Computed values

Task: estimate the rev-vdW-DF2 result for the reaction Si(CH3)(N(C(CH3)(NCH3))(CH3))* → SiN(C(CH3)(NCH3))(CH3)* + CH3* on Ir(111).
Answer: Si-C distance in the transition state (breaking bond) 2.09 Å, magnitude of the transition state's imaginary frequency (rigid slab) 124 cm-1, net Bader charge on the adsorbate in the transition state 0.94 e and zero-point correction to the forward barrier -0.05 eV